Simulation summary

compound; functional; remark; result
CNH(a) → NH(a) + C(a) on RuSi(110) (CsCl prototype, Ru/Si termination); harmonic transition-state theory on optB88-vdW//rev-vdW-DF2; the same calculation in rev-vdW-DF2 missed its lab check on barriers; "log10 of the rate constant of the forward reaction in s⁻¹ at 200 °C -9.1; log10 of the rate constant of the forward reaction in s⁻¹ at 300 °C -5.6; log10 of the rate constant of the forward reaction in s⁻¹ at 400 °C -3.1; log10 kb (s⁻¹ per site, unit coverages) at 300 °C -1.9"
adsorbed cyclo[C(C(CH3)2)CHCHC(CH3)(O)CHCH] on the Ru(10-11) surface; rev-vdW-DF2; this method missed its lab check; formation energy E_f with respect to gaseous CH4, H2O and H2 6.31 eV